| compound | space group | case | theory | electron affinity [eV] |
|---|---|---|---|---|
| layered RhLiO₂ | - | (112̄0) surface plane, 4.6 Å thick layer | r²SCAN | 4.42 |
| Mg₂BN₂Br | - | (010)-oriented film, slab thickness of about 10 Å | WC | 2.70 |
| Cu₂SrSe₂ | #164 | (112̄0) surface plane, 8.2 Å thick layer | HISS+SOC | 2.35 |
| ZrLa₂MgO₆ | #14 | (010) surface plane, 11.5 Å thick layer | WC | 1.69 |